Q: What does DFT (PBE) give for a (110) film of GaAs (about 10 Å thick, with Sb for the outermost As)?
A: The mean distance to the nearest neighbour is 2.496 Å, the height between the outermost atoms is 9.093 Å and the distance from a replaced site to the nearest atom of the rest of the film is 2.602 Å.

Task: estimate the PW91 result for the (010) surface of orthorhombic In2GaSb3 (indium gallium antimonide) (Imm2) (film thickness 20.7 Å).
Answer: ionization energy 4.33 eV

Q: What does DFT (PBEsol) give for tetragonal CrFeAs (chromium iron arsenide) (P4/nmm) (remark: doubtful)?
A: The net moment is 0.32 μB/atom.

Task: estimate the r2SCAN meta-GGA result for the (001) surface of tetragonal Sc2GaN3 (scandium gallium nitride) (I4/mmm) (film thickness 6.6 Å) (remark: doubtful: it includes the strain energy of another functional's geometry).
Answer: surface energy 1.08 J/m2

Task: estimate the PBE+D3 result for a free-standing 2D crystal of rhombohedral CdI2 (cadmium iodide) (R-3m) (thickness 1 layer).
Answer: electron affinity 3.79 eV

Q: What does HSE06 hybrid DFT give for W incorporated on the Ta sublattice (WTa) (site 2 of 2) in rhombohedral ordered Na0.5Li0.5TaO3 (R3) (1-in-8 replacement)?
A: The calculated widest gap near the Fermi level is 3.677 eV and the calculated gap between filled and empty levels is 0.000 eV.

Task: estimate the DFT (PBEsol) result for rhombohedral Mn2Pt2SnSb (manganese platinum tin antimonide) (R3m).
Answer: density of states within about 0.4 eV of the Fermi level 0.397 states/eV per atom, spin polarisation near the Fermi level 23.99 % and largest spin moment on one atom 3.670 μB

Task: estimate the PBE0@PBE result for hexagonal YLuCl6 (yttrium lutetium chloride) (P-6).
Answer: calculated widest gap near the Fermi level 6.012 eV and calculated gap between filled and empty levels 6.012 eV

Task: estimate the DFT (PBE) result for In incorporated on the Al sublattice (InAl) in rhombohedral ScAlO3 (scandium aluminum oxide) (R32) (1-in-8 replacement).
Answer: lattice constant a 5.152 Å, lattice constant c 13.84 Å, mean distance from the doped site to its 6 nearest neighbours 2.179 Å and change in volume per atom 2.601 %

Task: estimate the DFT (PBE) result for the (11-20) surface of rhombohedral NiSnAs2 (nickel tin arsenide) (R3m) (film thickness 6.0 Å).
Answer: mean distance to the nearest neighbour 2.361 Å, distance between the film's outermost nuclei 4.882 Å and shortest distance between two atoms 2.206 Å

Q: What does DFT (PBE) give for the (100) surface of orthorhombic NiB (nickel boride) (Cmcm) (film thickness 5.8 Å)?
A: The density of states within about 0.2 eV of the Fermi level is 0.415 states/eV per atom.

Task: estimate the DFT (PBE) result for Au4Ag (Immm).
Answer: lattice constant a 2.911 Å, lattice constant b 4.176 Å, lattice constant c 14.70 Å, density 16.64 g/cm³, mean distance to the nearest neighbour 2.911 Å and shortest distance between two atoms 2.911 Å

Q: What does PBE+D3(BJ) give for a free-standing 2D crystal of orthorhombic ordered W0.5Mo0.5Te2 (Pmn2_1) (thickness 1 layer)?
A: The density of states within about 0.2 eV of the Fermi level is 0.194 states/eV per atom.

Q: What does LAK give for MgCdZn6O8 (Cm) (remark: doubtful: it includes the strain energy of another functional's geometry)?
A: The energy of formation is -1.87 eV/atom.

Task: estimate the DFT (PBE) result for the (11-20) rhombohedral TiTaCAl surface (R3m) (film thickness 6.1 Å).
Answer: mean distance to the nearest neighbour 2.257 Å, distance between the film's outermost nuclei 4.620 Å and shortest distance between two atoms 2.037 Å

Task: estimate the DFT (PBEsol) result for rhombohedral ordered LaAl0.5Ga0.5O3 (R-3) (remark: doubtful).
Answer: hole mass (harmonic mean over directions) 1.605 m_e

Task: estimate the DFT (PBEsol) result for the (100) surface of VNbO4 (P-421m) (9.4 Å film).
Answer: density of states within about 0.2 eV of the Fermi level 0.420 states/eV per atom, spin polarisation near the Fermi level 92.84 % and largest spin moment on one atom 1.344 μB

Q: What does PBE+D3(BJ) give for the (0001) beta-Si3N4 surface (P6_3/m) (film thickness 4.4 Å)?
A: The electron affinity is 4.65 eV.
When Si3N4 (amorphous) is measured, the electron affinity is 2 eV.

Q: What does LAK give for B incorporated on the C sublattice (BC) in hexagonal Li2CSe3 (P6_3/mcm) (x_B = 25%) (remark: doubtful)?
A: The density of states within about 0.4 eV of the Fermi level is 0.201 states/eV per atom.

Q: What does DFT (PBE) give for Cl incorporated on the O sublattice (ClO) (next to 1 Nb and 1 Ti) in tetragonal Ba2TiNbO6 (barium titanium niobium oxide) (P4/mmm) (x_Cl = 8.33%)?
A: The lattice constant a is 4.100 Å, the lattice constant c is 8.601 Å, the mean distance from the doped site to its 2 nearest neighbours is 2.468 Å and the change in volume per atom is 6.074 %.

Task: estimate the DFT (PBEsol) result for the (010) orthorhombic P2Te3 surface (Pnma) (film thickness 5.8 Å).
Answer: electron affinity 4.50 eV

Q: What does r²SCAN+SOC give for neutral antisite C on the Si sublattice (CSi) in orthorhombic Zr2CSi (Pmc2_1) (32-atom host supercell)?
A: The density of states within about 0.4 eV of the Fermi level is 0.305 states/eV per atom.

Q: What does DFT (PBE) give for trigonal MoSi3C4 (P3m1)?
A: The elastic constant C33 is 493.4 GPa, the elastic constant C44 is 108.5 GPa, the Poisson's ratio (Hill average) is 0.229, the longitudinal speed of sound in a polycrystal is 9.709 km/s, the transverse speed of sound in a polycrystal is 5.754 km/s and the elastic Debye temperature is 850.7 K.

Task: estimate the DFT (PBEsol) result for a neutral O interstitial in TaNbC (P3m1) (27-atom cell).
Answer: density of states within about 0.4 eV of the Fermi level 0.406 states/eV per atom